First-principles data

Crystal  Case  Functional  Remark  Density of states within about 0.2 eV of the Fermi level [states/eV per atom]
rhombohedral bismuth  (0001)-oriented surface, 15.5 Å thin film  PBEsol+SOC  doubtful  0.209